Computed values

r²SCAN+rVV10 run on Ge3SiTe4 in Pm-3m, (110) surface finished: surface energy γ = 0.45 J/m²